Simulation summary

In in I4/mmm | revPBE (remark: doubtful: it includes the strain energy of another functional's geometry) | energy per atom referenced to the R-3m structure -14.44 meV per atom